crystal & symmetry & system & functional & result \\
\hline
cubic Sc2O3 & Ia-3 & - & DFT-r2SCAN & mean electron effective mass 1.13 electron masses \\
IrPtAl2 & P4/mmm & +3% biaxial strain in the (001) plane & DFT-PBEsol & computed band gap 0.0 eV \\